| crystal | space group | system | theory | maximum atom-resolved spin moment [μ_B] |
|---|---|---|---|---|
| yttrium titanium aluminum oxide (YTiAl2O6) | I-42m | with the lattice vectors of YLuAl2O6 | rVV10+U | 0.781 |